Computed values

Bi3 C6 N12 Y1 (space group R3) | HSE06 | energy relative to the composition-weighted average of Y2C3N6 and Bi2C3N6 in their R-3c forms: -1.313 meV atom⁻¹